Ba₂CuSe₃ (barium copper selenide) (space group P4/nmm)
functional: DFT-r2SCAN
average volume per atom: 29.4 Å^3/atom

LaGeO₂(PO₄) (space group Pc)
functional: r2SCAN+rVV10
average volume per atom: 11.5 Å^3/atom

BaZrSe₃ (barium zirconium selenide) (space group Pnma)
functional: r2SCAN+rVV10
formation enthalpy: -1.94 eV per atom

Co₃Ni₄Pt intermetallic (space group Pmmm)
functional: DFT-r2SCAN
G: 93 GPa
elastic modulus (E): 245 GPa